First-principles data

According to GGA-PBE, orthorhombic intermetallic Au2Pd3 (No. 71) (remark: doubtful) has a mean density of states in a window of roughly ±0.4 eV centred on E_F of 0.911 states/eV per atom.
According to DFT-LDA, tetragonal intermetallic MnCrRhCo (No. 129) (m/n superlattice, m = 1, n = 1) has a mean density of states in a window of roughly ±0.4 eV centred on E_F of 1.135 states/eV per atom, a spin polarization near E_F of 42.49 % and a max. atomic spin moment m_s of 3.076 Bohr magnetons.
At the RPBE level, γ′-Co3Nb shows a mean density of states in a window of roughly ±0.4 eV centred on E_F of 1.110 states/eV per atom.
At the GGA-PBE level, monoclinic intermetallic Ti5Nb (No. 8) shows a mean density of states in a window of roughly ±0.4 eV centred on E_F of 1.375 states/eV per atom.
At the GGA-PBEsol level, dhcp Pd (P63/mmc) (remark: doubtful) shows a mean density of states in a window of roughly ±0.4 eV centred on E_F of 1.720 states/eV per atom.
At the DFT-LDA level, ThCr2Si2-type Co2P2Sr shows a mean density of states in a window of roughly ±0.4 eV centred on E_F of 0.750 states/eV per atom, a spin polarization near E_F of 11.15 % and a max. atomic spin moment m_s of 0.333 Bohr magnetons.
According to GGA-PBE, rhombohedral intermetallic PdRh (No. 166) (m/n superlattice, m = 1, n = 1) has a mean density of states in a window of roughly ±0.4 eV centred on E_F of 1.631 states/eV per atom, an unscreened plasma energy averaged over polarisation directions of 7.790 eV, a basal-plane Drude plasma energy ħω_p of 7.679 eV, a bare c-axis plasma frequency ω_p,c of 8.005 eV, a direction-averaged resistivity scaling figure of merit (ρ_0λ) of 3.938 10⁻¹⁶ Ω m² and a basal-plane ρλ of 4.020 10⁻¹⁶ Ω m².
At the GGA-PBEsol level, rock-salt HfN (Fm-3m) shows a mean density of states in a window of roughly ±0.4 eV centred on E_F of 0.298 states/eV per atom.
According to DFT-LDA, monoclinic Co2GeNi2Si3 (No. 6) has a mean density of states in a window of roughly ±0.4 eV centred on E_F of 0.351 states/eV per atom.
According to WC, tetragonal intermetallic TcNi (No. 123) (m/n superlattice, m = 1, n = 1) has a mean density of states in a window of roughly ±0.4 eV centred on E_F of 1.199 states/eV per atom, an unscreened plasma energy averaged over polarisation directions of 7.113 eV, a basal-plane Drude plasma energy ħω_p of 7.423 eV, a bare c-axis plasma frequency ω_p,c of 6.448 eV, a direction-averaged resistivity scaling figure of merit (ρ_0λ) of 4.682 10⁻¹⁶ Ω m² and a basal-plane ρλ of 4.554 10⁻¹⁶ Ω m².
At the GGA-PBEsol level, Y2Au2SnGe (P3m1) (2 + 2 superlattice) (remark: doubtful) shows a mean density of states in a window of roughly ±0.4 eV centred on E_F of 0.187 states/eV per atom.
According to r²SCAN, monoclinic FePRuSi (No. 6) (m/n superlattice, m = 1, n = 1) has a mean density of states in a window of roughly ±0.4 eV centred on E_F of 0.445 states/eV per atom, a spin polarization near E_F of -41.65 % and a max. atomic spin moment m_s of 1.077 Bohr magnetons.
At the r²SCAN level, trigonal NbS3TeW (No. 156) (m/n superlattice, m = 1, n = 1) (remark: doubtful) shows a mean density of states in a window of roughly ±0.4 eV centred on E_F of 0.499 states/eV per atom.
According to GGA-PBEsol, trigonal AsIn2N (No. 156) has a mean density of states in a window of roughly ±0.4 eV centred on E_F of 0.186 states/eV per atom.
According to GGA-PBE, tetragonal zirconium niobium carbide ZrNbC2 (No. 123) has a mean density of states in a window of roughly ±0.4 eV centred on E_F of 0.315 states/eV per atom.
According to rSCAN, Ta3Ti3BSi2 (P-62m) (1 + 1 superlattice) (remark: doubtful) has a mean density of states in a window of roughly ±0.4 eV centred on E_F of 0.628 states/eV per atom.